Computed values

zinc tantalate in P21/c, spin polarization neglected
functional: r²SCAN
shear modulus: 76 GPa
Young modulus: 200 GPa

BiHgO2Br in Pbcn, start: r²SCAN
functional: GW (G0W0@r2SCAN)
computed E_gap: 3.1 eV

K2LiLuSb2 in P-4m2
functional: r²SCAN
volume: 33 Å³ per atom

Rb2NaAu3Bi2 in P21/m
functional: r2SCAN+rVV10
density: 8.22 g cm⁻³
energy relative to competing phases: 22 meV atom⁻¹
E_coh per atom: 2.78 eV atom⁻¹

Al(OH)F2·H2O in Cm
functional: r2SCAN+rVV10
magnetic moment per atom: 0.0 μ_B/atom

Mg2Ni3GaO8 in R3m
functional: r²SCAN
volume: 10 Å³ per atom

La2MnO4 in Cmce
functional: r²SCAN
computed smallest direct gap: 1.18 eV

CsIF6 in R-3
functional: GGA-PBE
density: 3.57 g cm⁻³
E_coh per atom: 3.09 eV atom⁻¹

Fe2V2O7 in P-1
functional: r²SCAN
density: 4.85 g cm⁻³
E_coh per atom: 5.68 eV atom⁻¹

Li2AuSn2 in I41/amd
functional: r²SCAN
density: 7.18 g cm⁻³
E_coh per atom: 3.09 eV atom⁻¹
DOS at EF: 0.268 per eV per atom

TbAg3Cd3 in Fmm2
functional: r²SCAN
density: 9.51 g cm⁻³
energy relative to competing phases: 4 meV atom⁻¹
DOS at EF: 0.44 per eV per atom

Li3SbSe3 in P63
functional: GGA-PBE
magnetic moment per atom: 0.0 μ_B/atom